DFT results

rhombohedral barium metatitanate, interstitial Cr atom by DD-RSH-CAM => distance between Cr and its nearest neighbor O in the 0 charge state 1.96 Å
bromellite (beryllium monoxide), interstitial Cr atom by DD-RSH-CAM (remark: the guest may have taken a host atom's site) => distance between Cr and its nearest neighbor O in the -1 charge state 1.93 Å